Simulation summary

Q: What does r2SCAN with HSE06 band edges give for Pd on Al's site in MgAl2O4 spinel (space group Fd-3m) (remark: less sure for a partly filled d or f shell; an unsure finite-size correction; the host's gap may be too narrow)?
A: The transition level ε(3-/2-) measured from the VBM is 6.42 eV and the transition level ε(3-/2-) measured down from the CBM is 0.76 eV.

Q: What does r2SCAN give for a complex of a vacant F site and Na replacing Ca (VF–NaCa) in fluorite CaF2 (lowest formation energy configuration for each q) (remark: not checked against measurements)?
A: The transition level ε(-/0) measured from the VBM is 7.13 eV, the d(E_T − E_V)/dp, 0/-1 level is 34 meV/GPa and the pressure coefficient of the energy separation from the (0/-1) level up to the CBM is 33 meV/GPa.